crystal  symmetry  method  remark  result
Cd2Hg4Se5S  Cm, #8  MACE-MPA-0+D3(BJ) (machine-learned potential)  -  bulk modulus B 46 GPa
ScPtNiSn  F-43m, #216  PET-OMat-S (machine-learned potential)  without LO-TO splitting  top zone-centre optical mode 215 cm^-1